* palladium silicide (Pd2Si) (P-62m), migration of the nitrogen interstitial: r²SCAN (remark: not checked against measurements) diffusion barrier along [001] without ZPE correction 1.08 eV, zero-point-corrected activation energy for migration in the [001] direction 1.10 eV
* copper dialuminide (CuAl2) (I4/mcm), migration of the bromine interstitial: RPBE on rescaled r²SCAN geometries (remark: not checked against measurements; the small cell strains the interstitial, raising its energy; the small cell strains the saddle, raising its energy; the whole cell distorts at a saddle, so it may depend much on the cell's size; one hop wasn't confirmed by a DFT saddle, so a barrier may be higher) diffusion barrier along [001] without ZPE correction 0.97 eV, diffusion barrier along [001] with r2SCAN zero-point correction 0.96 eV
* Ti2N (P42/mnm), O migration by the interstitial mechanism: PBEsol on rescaled r²SCAN geometries (remark: not checked against measurements) diffusion barrier along [001] without ZPE correction 0.56 eV, diffusion barrier along [001] with r2SCAN zero-point correction 0.55 eV
* pentatitanium trisilicide (Ti5Si3) (P63/mcm), migration of the oxygen interstitial: r²SCAN (remark: not checked against measurements) diffusion barrier along [001] without ZPE correction 2.58 eV, zero-point-corrected activation energy for migration in the [001] direction 2.58 eV
* ruthenium (Ru) (P63/mmc), migration of the carbon interstitial: r²SCAN (remark: this method missed its lab check on diffusivities) diffusion barrier along [001] without ZPE correction 1.46 eV, zero-point-corrected activation energy for migration in the [001] direction 1.45 eV